Crystal	Functional	Remark	Result
anti-rutile-type Ti2N (110)/Ag (001) interface	r2SCAN+rVV10	-	W_sep 2.54 J m-2; work of adhesion (capped at twice the metal surface energy) 2.54 J m-2; contact angle θ 16.6 degrees; metal–substrate distance 1.70 angstrom
P42/ncm AuBr (001) grown on I-42d CuInSe2 (110)	r2SCAN+rVV10	-	W_sep 0.174 J m-2; shortest interfacial contact distance 3.35 angstrom; interface dipole potential -0.0585 eV
P63/mmc Tc (10-10) contact on P3121 BiPO4 (0001)	r2SCAN+rVV10 with HSE06 band edges	this method failed a lab check: a barrier's change between two metals on one substrate	n-type Schottky barrier 1.64 eV; p-type Schottky barrier 3.45 eV
F-43m BeTe (110) grown on P4/nmm LaOBr (001)	r2SCAN+rVV10	-	W_sep 0.152 J m-2; shortest interfacial contact distance 3.62 angstrom; interface dipole potential -0.0218 eV